Crystal  Symmetry  Case  Method  Remark  Result
InGaZnO4  P2/m  interstitial F, with its cations ordered, net spin 3 μB at charge +2 and 2 μB at charge +1, in a metastable form at charge +1  DD-r2SCAN  the same atoms are lower as another defect; such values missed their lab check  effective phonon energy (charge +2, along the +2/+1 configuration coordinate) 24 meV; relaxation energy (charge +1, from the geometry of charge +2) 1.51 eV; Huang Rhys factor (charge +1, from the geometry of charge +2) 45; effective phonon energy (charge +1, along the +2/+1 configuration coordinate) 30 meV; emission width at 0 K (electron capture at charge +2) 0.53 eV
InMe3 adsorbed on TiN(111), with a full layer of O in the places of the next N, and H on one O in three  -  adsorbed without dissociation, 1.08/nm²  vdW-DF2  not checked against measurements; an idealized termination  adsorption energy (negative if bound) -0.93 eV
gaseous GaClBr⁻  -  singlet, anion of: bromochlorogallium  ωB97X-D3(BJ)  -  Hirshfeld charge on the Ga atom -0.05 e; Hirshfeld charge on the Cl atom -0.46 e; Hirshfeld charge on the Br atom -0.49 e
NiAl (CsCl prototype), Σ5 (210)[001] symmetric tilt GB, Zr on Al site  -  solute coverage of one atom per 0.73 nm²  GGA-PBEsol  not checked against measurements  segregation energy from a substitutional site in bulk NiAl (negative if bound) (most stable site) -1.29 eV
SiF2I2 adsorbed on Si-terminated Mo3Si(110)  -  -  RPBE//rev-vdW-DF2  the same calculation in rev-vdW-DF2 missed its lab check; some starts fell apart, so it may be short-lived  adsorption energy (negative if bound) -0.51 eV; formation energy (against HF(g), SiH4(g), HI(g) and H2(g)) -3.88 eV
gas-phase dissociative ionization e⁻ + NiCl2(thf) → NiCl(thf) + Cl⁺ + 2 e⁻  -  thf: tetrahydrofuran  B2GP-PLYP-D3(BJ)//ωB97X-D3(BJ)  not checked against measurements; the double hybrid and the other functionals disagree  thermochemical threshold energy at 0 K 15.73 eV
gas-phase protolysis NiCp2 + HCOOH → Ni(HCOO)Cp + CpH  -  -  PBE0-D3(BJ)//ωB97X-D3(BJ)  the same calculation in ωB97M-V missed its lab check on transition metals' reaction enthalpies  reaction enthalpy at 298 K 34.7 kJ/mol
Si$_{3}$N$_{4}$  -  Si recoil, β-Si$_{3}$N$_{4}$ type, single 35.7 eV recoil event from a site 4-fold coordinated by N, 182-atom simulation cell at 0 K, initial velocity tilted ≈3° from [10-10] and 51° from head-on with a bonded atom, Si lying 2.8 Å along the initial line of flight and 1.1 Å off it  r2SCAN molecular dynamics  -  potential energy over the perfect crystal's (at 3.59 fs) 4.87 eV; potential energy over the perfect crystal's (at 5.06 fs) 7.75 eV; potential energy over the perfect crystal's (at 7.39 fs) 10.52 eV; potential energy over the perfect crystal's (at 10.83 fs) 13.94 eV; potential energy over the perfect crystal's (at 16.9 fs) 16.91 eV; potential energy over the perfect crystal's (at 24.93 fs) 19.84 eV
gaseous IrF2Cl⁺  -  cation of: chlorodifluoroiridium  ωB97M-V//ωB97X-D3(BJ)  a ground state's spin is unsure  ground-state spin multiplicity 4
α-cristobalite SiO$_{2}$(101) with a single-silanol density of 4.9 nm⁻²  -  reaction O-H* + SiH3(NiPr2) → O-SiH2(NiPr2)* + H2 (first ligand exchange), A$_{cell}$ = 1.63 nm²  rev-vdW-DF2//r2SCAN+rVV10  not checked against measurements  adsorption energy before reaction (negative if bound) -0.80 eV; reaction energy (from the separated reactants to the separated products) -1.43 eV; reaction energy (from the separated reactants to the separated products, at the best site found) -1.52 eV; reaction energy (from the separated reactants to the adsorbed products, before desorption) -1.52 eV; desorption energy of the gaseous product 0.08 eV
ligand-exchange pathway from BBr$_{3}$ + BH$_{3}$ to BHBr$_{2}$ + BH$_{2}$Br in the gas phase  -  -  transition-state theory with Eckart tunneling on ωB97M-V//ωB97X-D3(BJ)  not checked against measurements; overstated, as the saddle lies below the reactants  log10 of the rate constant in cm³ molecule⁻¹ s⁻¹ (100 °C, high-pressure limit) -11.7; log10 of the rate constant in cm³ molecule⁻¹ s⁻¹ (200 °C, high-pressure limit) -11.9; log10 of the rate constant in cm³ molecule⁻¹ s⁻¹ (300 °C, high-pressure limit) -12.0; log10 of the rate constant in cm³ molecule⁻¹ s⁻¹ (400 °C, high-pressure limit) -12.0
Σ29 (423)[11-2] symmetric tilt grain boundary in bcc W  -  -  GGA-PBEsol  not checked against measurements  work of separation 5.32 J/m²
wurtzite AlN  -  N-on-Al antisite, total spin moment of 2 μB in the -2 charge state and 1 μB in the -3 charge state, with a metastable structure in the -3 charge state  DD-r2SCAN  such values missed their lab check  emission width at 0 K (hole capture at charge -3) 0.62 eV
hydrogen-terminated silicon (110) surface with one H atom on each topmost Si  -  reaction Si-H* + Si2H6 → Si-SiH2(SiH3)* + H2, in-plane cell area 1.25 nm²  ωB97M-V//r2SCAN+rVV10  not checked against measurements  reaction energy (from the separated reactants to the adsorbed products) -0.21 eV; reaction energy (from the separated reactants to the separated products) -0.16 eV; desorption energy of the gaseous product 0.06 eV
the 180° domain wall on (21-30) in wurtzite CuI  -  an IDB* with a kink every 2½ cells, whose step moves those kinks, at -3% biaxial strain across the polar axis  HSE06 on r2SCAN+rVV10 geometries  not checked against measurements; a lower form on the path isn't counted  wall energy 67.8 mJ/m²
yttrium- and scandium-doped Pca2_1 HfO$_{2}$ with the two dopants on 3.12% and 3.12% of the cation sites respectively and 1.56% of the O sites vacant for charge compensation  -  cell and ions relaxed to zero stress, single Hf$_{30}$YScO$_{63}$ SQS cell  HSE  -  mean static permittivity (at fixed strain) 20.6; static permittivity along the long axis a (at fixed strain) 18.2; static permittivity along b (at fixed strain) 21.9; static permittivity along the polar axis c (at fixed strain) 21.7
the gas-phase dissociative ionization e⁻ + BCl3(PH3) → BCl2(PH3)⁺ + Cl + 2 e⁻  -  -  PBE0-D3(BJ)//ωB97X-D3(BJ)  not checked against measurements  thermochemical threshold energy at 0 K 10.59 eV
Ru(cod)(CO)2 adsorbed on Ru(0001)  -  cod: 1,5-cyclooctadiene  r2SCAN+rVV10//rev-vdW-DF2  the same calculation in rev-vdW-DF2 missed its lab check  formation energy (against Ru(s), CH4(g), H2O(g) and H2(g)) 9.61 eV
bare Ge(100), with buckled dimers (p(2×2))  -  N atom (in C6H18HfN3; bonded to 2 C and Hf, and to Ge of the surface) of the adsorbed product of the step Hf(NMe2)4 → Hf(NMe2)3* + NMe2*, coverage 0.78 per nm²  r2SCAN ΔSCF on r2SCAN+rVV10 geometries  its lab check passed, but had no case like this; the product may have lower forms  core-level N 1s binding energy (from the vacuum level of the adsorbate-free surface, calibrated to one measured line) 403.90 eV
the aqueous conversion of [Cu(NH2OH)2(H2O)]⁺ (T-shaped, singlet, ligand bound by 2 amine N, protonated at O on N ×2) to [Cu(NH2OH)2(H2O)2]⁺ (seesaw, singlet, ligand bound by 2 amine N, protonated at O on N ×2)  -  balanced by liquid water; ligand, in any protonation state: hydroxylamine  r2SCAN-D4/SMD//B3LYP-D4 with no outer waters  not checked against measurements  standard Gibbs energy change at 25 °C 14.8 kJ/mol
second transition state in the aqueous cleavage of the Si-O bond of Si(OH)2-O in the ring Si(OH)2O(Si(OH)2O)2 (a cluster model of strained SiO2) by HF  -  3 further explicit waters, etchant at 1 mol/L, associative path; at this point: Si-O breaks and H transfer  B3LYP-D4/C-PCM  -  Si-O distance (bond to the leaving group) 1.872 Å; magnitude of the imaginary frequency 481 cm-1
H-occupied O vacancy in amorphous In-Zn oxide with In:Zn = 5:1  -  -  HISS  a learned potential made the glass; not checked against measurements; leaves out sites that trap nothing; some of its traps are shallow in r2SCAN, and may ionise in a larger cell  standard deviation over sites of the transition level (+1/-1) 0.33 eV; standard deviation over sites of the transition level (+1/-1, after any downhill hop at each charge) 0.26 eV
the product complex of the gas-phase ligand exchange Pt(CH2CHCH2)2 + Al(CH3)3 → Pt(CH2CHCH2)(CH3) + Al(CH2CHCH2)(CH3)2  -  singlet  ωB97M-V//ωB97X-D3(BJ)  not checked against measurements  enthalpy at 298 K relative to the separated reactants -56.9 kJ/mol
amorphous oxide with a metal composition of In:Ga:Zn = 1:1:2  -  In atom (neighbours O at 2.05, 2.12, 2.16, 2.24, 2.25 and 2.33 Å; nearest metal Zn at 3.01 Å; 4.72 Å from the defect) at an O vacancy holding two H (charge +1; as H2; the missing O was bonded to 2 In and 2 Zn; nearest metals In at 2.1 Å, Zn at 2.3 Å, In at 2.6 Å, Zn at 3.0 Å and Ga at 3.4 Å)  r²SCAN  not checked against measurements; a learned potential made the glass; it may ionize in a larger cell; this method's Ga and In couplings were 30 to 70% too small in two measured radicals; the isotropic part lacks core polarization; this form is never the stable one in HSE06  isotropic ¹¹⁵In hyperfine coupling 188 MHz; principal ¹¹⁵In hyperfine value (smallest in size) 185 MHz; principal ¹¹⁵In hyperfine value (middle in size) 186 MHz; principal ¹¹⁵In hyperfine value (largest in size) 193 MHz